Calculated properties

tetragonal AgCu16Mg8Ge7Te32 (space group I-42m) was studied in r2SCAN+rVV10, where its bulk modulus K equals 52 GPa.
Within r²SCAN, Li18Ta17ReO36 (space group Cm) is found to have a bulk modulus K of 172 GPa.
Within r²SCAN, Li4CrO5 (space group C2/c) is found to have a bulk modulus K of 81 GPa.
Within r2SCAN+rVV10, Ba3Pd2Bi3 (space group Cmcm) is found to have a bulk modulus K of 46 GPa.
Zn2SnSe4 (space group I-42m) was studied in r²SCAN, where its bulk modulus K equals 37 GPa.
hexagonal Sc4TaN5 (space group P63/mmc) was studied in r2SCAN+rVV10, where its bulk modulus K equals 248 GPa.
orthorhombic GdNi4Al (space group Cmmm) was studied in r²SCAN, where its bulk modulus K equals 149 GPa.
monoclinic Sr7PbW16O48 (space group C2/m) was studied in r2SCAN+U, where its bulk modulus K equals 98 GPa.
chalcopyrite CuBSe2 was studied in r²SCAN, where its bulk modulus K equals 98 GPa.
orthorhombic Ti3B4 (space group Immm) was studied in PBEsol, where its bulk modulus K equals 237 GPa.
Within r²SCAN, wurtzite-stannite Cu2HgSiS4 is found to have a bulk modulus K of 79 GPa.
Ga2AlTe3 (space group C2/m) was studied in r2SCAN+rVV10, where its bulk modulus K equals 23 GPa.
Within r²SCAN, triclinic Ti7Ta8SnC16 (space group P-1) is found to have a bulk modulus K of 288 GPa.
Within PBEsol, Ta11RuSi24 (space group C2) is found to have a bulk modulus K of 198 GPa.
monoclinic Ag2HgSiSe2S2 (space group C2) was studied in r2SCAN+rVV10, where its bulk modulus K equals 45 GPa.
Chevrel-phase NaMo6Se8 was studied in LDA, where its bulk modulus K equals 61 GPa.
Ag16ZnGa6B8PoS32 (space group I-4) was studied in r²SCAN, where its bulk modulus K equals 76 GPa.
Ce2Ru3Ir3B4 (space group P6/mmm) was studied in r²SCAN, where its bulk modulus K equals 248 GPa.
Within r2SCAN+D4, rhombohedral TbB (space group R-3m) is found to have a bulk modulus K of 79 GPa.
KNa2BaFeTi3Si4O18 (space group P1) was studied in r2SCAN+U, where its bulk modulus K equals 91 GPa.
HfSnO3 (space group R-3) was studied in r2SCAN+rVV10, where its bulk modulus K equals 41 GPa.
Within r²SCAN, CaAu3Sn2 (space group Pnma) is found to have a bulk modulus K of 67 GPa.
Within r2SCAN+rVV10, tetragonal CuIn2Ga2Sb2PTe2 (space group I-4m2) is found to have a bulk modulus K of 56 GPa.
orthorhombic Rb5YO4 (space group Pmmn) was studied in r²SCAN, where its bulk modulus K equals 32 GPa.